First-principles data

hexagonal MoWN4 (P-6m2, #187), (1+1) SL / HSE06 / calculated Eg: 1.35 eV
orthorhombic HfZrNb2 (Cmm2, #35) / HSE06 / calculated Eg: 0.00 eV